Computed values

formula  space group  system  method  result
Ni5AgAu2In16  I222  -  HSE06  near-Fermi-level density of states (DOS, window half-width ≈ 0.4 eV) 0.360 states/eV per atom; enthalpy of mixing ΔH_mix from the Ibam end members Ag3AuIn8 and Ni3AuIn8 7.013 meV atom⁻¹
YCo3Cu2  P6/mmm  neutral boron interstitial defect (B_i), calculated in a cell of 36 atoms  BEEF-vdW  near-Fermi-level density of states (DOS, window half-width ≈ 0.4 eV) 0.816 states/eV per atom; spin polarisation in the vicinity of the Fermi level -47.73 %; net spin magnetisation per cell 21.39 μB; largest local spin magnetic moment μ_spin 1.525 μB
Hf5Ge3  P6_3/mcm  titanium incorporated on the hafnium sublattice (TiHf) (15-fold site), site fraction 1/20  PBEsol  near-Fermi-level density of states (DOS, window half-width ≈ 0.4 eV) 0.523 states/eV per atom
La2Pt8P  Cm  -  HSE06  near-Fermi-level density of states (DOS, window half-width ≈ 0.4 eV) 0.353 states/eV per atom
V6Cr7  R-3m  zirconium incorporated on the vanadium sublattice (Zr_V) (15-fold site), site fraction 1/24  r²SCAN+rVV10  near-Fermi-level density of states (DOS, window half-width ≈ 0.4 eV) 0.970 states/eV per atom
Y2NiAl8  P4/mmm  -  optB88-vdW  near-Fermi-level density of states (DOS, window half-width ≈ 0.4 eV) 0.313 states/eV per atom
YPdAuAg  I-4m2  -  PBEsol  near-Fermi-level density of states (DOS, window half-width ≈ 0.4 eV) 0.390 states/eV per atom
Ti2NbPt3  Imma  -  GAM  near-Fermi-level density of states (DOS, window half-width ≈ 0.4 eV) 0.909 states/eV per atom; largest local spin magnetic moment μ_spin 0.000 μB
La8GeTe4S3  R-3m  neutral lanthanum vacancy (VLa) (next to 3 S and 3 Te), calculated in a cell of 32 atoms  rev-vdW-DF2  near-Fermi-level density of states (DOS, window half-width ≈ 0.4 eV) 0.401 states/eV per atom
In2BiSe4  Imma  -  OFR2  near-Fermi-level density of states (DOS, window half-width ≈ 0.4 eV) 0.262 states/eV per atom
Sc6Te3SeS2  C2/m  chlorine incorporated on the sulfur sublattice (ClS), 16.7% Cl substitution  r2SCAN  near-Fermi-level density of states (DOS, window half-width ≈ 0.4 eV) 0.414 states/eV per atom
Ag3AuGeSb3  P4/mmm  -  PBEsol  near-Fermi-level density of states (DOS, window half-width ≈ 0.4 eV) 0.479 states/eV per atom
RuNiGaAl  Pmmm  silicon incorporated on the aluminum sublattice (SiAl), site fraction 1/8  r²SCAN+SOC  near-Fermi-level density of states (DOS, window half-width ≈ 0.4 eV) 0.335 states/eV per atom
Hf2Ti5N7  R-3m  -  LDA  near-Fermi-level density of states (DOS, window half-width ≈ 0.4 eV) 0.396 states/eV per atom
NbAuAl  I4mm  -  HSE06  near-Fermi-level density of states (DOS, window half-width ≈ 0.4 eV) 0.396 states/eV per atom
Ta4V5WC5  P3m1  zirconium incorporated on the tantalum sublattice (Zr_Ta) (site 2 of 4), 8.33% Zr substitution  r2SCAN  near-Fermi-level density of states (DOS, window half-width ≈ 0.4 eV) 0.444 states/eV per atom